r2SCAN+U run on Cs3Co(NO2)6 (Fm-3) finished: distance to the next valence band = 0.00 eV
r²SCAN run on Tl2BaCr2O8 (R-3m, rhombohedral) finished: distance to the next valence band = 0.57 eV
r²SCAN run on BaAc2ZnO5 (I4/mcm) finished: distance to the next valence band = 0.00 eV
r²SCAN run on KNaRe2O8 (C2/m, monoclinic) finished: distance to the next valence band = 0.00 eV
r²SCAN run on sodium hexafluorostannate(IV) (Na2SnF6) (P4_2/mnm, tetragonal) finished: distance to the next valence band = 0.00 eV
r2SCAN+rVV10 run on InSbSe3 (Pnma, orthorhombic) finished: distance to the next valence band = 0.00 eV
r²SCAN run on MgGaAs (C2, monoclinic) finished: distance to the next valence band = 0.95 eV
r2SCAN+rVV10 run on C14H14N4O3 (P-1) finished: distance to the next valence band = 0.07 eV
r2SCAN+rVV10 run on SrGeS3 (C2/m) finished: distance to the next valence band = 0.51 eV
r²SCAN run on Ca3Si9B36C (R3m, rhombohedral) finished: distance to the next valence band = 0.27 eV
r2SCAN+rVV10 run on C2H10F7N2Ta (C2/c, monoclinic) finished: distance to the next valence band = 0.00 eV
r²SCAN run on BaAuSF (Cmme, orthorhombic) finished: distance to the next valence band = 0.53 eV
r²SCAN run on CuScSnSe3 (Pnma, orthorhombic) finished: distance to the next valence band = 0.00 eV
r2SCAN+rVV10 run on C4H12N18O4Zn (P21/c) finished: distance to the next valence band = 0.00 eV
r2SCAN+rVV10 run on PtGa2Br8 (C2/m, monoclinic) finished: distance to the next valence band = 0.00 eV
r2SCAN+rVV10 run on Ga2SnCl8 (C2/m, monoclinic) finished: distance to the next valence band = 0.72 eV
r2SCAN+rVV10 run on LiBa2As2 (C2/m, monoclinic) finished: distance to the next valence band = 0.13 eV
r2SCAN+rVV10 run on C4H6CuN3 (I-42d, tetragonal) finished: distance to the next valence band = 0.00 eV
r2SCAN+rVV10 run on Fr2BiInI6 (Fm-3m, cubic) finished: distance to the next valence band = 2.11 eV
r²SCAN run on PbGaF5 (C2/c, monoclinic) finished: distance to the next valence band = 0.14 eV
r2SCAN+rVV10 run on CsThS3 (C2/m, monoclinic) finished: distance to the next valence band = 0.34 eV
r2SCAN+rVV10 run on C14H32N6 (P-1, triclinic) finished: distance to the next valence band = 0.00 eV
r²SCAN run on CaAsP (Cc, monoclinic) finished: distance to the next valence band = 0.99 eV
r²SCAN run on KSnF5 (C2/c, monoclinic) finished: distance to the next valence band = 0.00 eV
r2SCAN+rVV10 run on C11H9Cl2N3O (P-1, triclinic) finished: distance to the next valence band = 0.07 eV
r2SCAN+rVV10 run on Rb5AuH4 (C2/m, monoclinic) finished: distance to the next valence band = 0.07 eV
r²SCAN run on Ac(NO3)2Br (C2/c, monoclinic) finished: distance to the next valence band = 0.00 eV
r2SCAN+rVV10 run on Rb2SiAs2 (Ibam, orthorhombic) finished: distance to the next valence band = 0.77 eV
r²SCAN run on K2PrNpO6 (Fm-3m, cubic) finished: distance to the next valence band = 0.00 eV
r²SCAN run on barium zinc tantalum oxide (Ba3ZnTa2O9) (P-3m1, trigonal) finished: distance to the next valence band = 0.00 eV
r2SCAN+rVV10 run on Cs3BiO3 (P213) finished: distance to the next valence band = 0.00 eV
r2SCAN+rVV10 run on C5H3BrO2 (P2_1/c, monoclinic) finished: distance to the next valence band = 0.00 eV